Simulation summary

GGA-PBEsol predicts that antifluorite K₂Se in Fm3̄m has a cell length a of 7.619 Å, a ρ of 2.360 g/cm³, an average distance from each atom to its closest neighbor of 3.299 Å and an average distance between K and its 4 nearest neighbours of 3.299 Å. In the lab, K2Se (Fm-3m) shows a = 7.676 Å (antifluorite) and a density of 2.29 g/cm³ (cubic, 298 K).
r²SCAN gives In₄AlSb₅ in Imm2 a cell length a of 4.589 Å, a unit cell dimension b of 22.90 Å, a unit cell dimension c of 6.461 Å, a ρ of 5.356 g/cm³, an average distance from each atom to its closest neighbor of 2.771 Å and an average distance between Sb and its 4 nearest neighbours of 2.805 Å.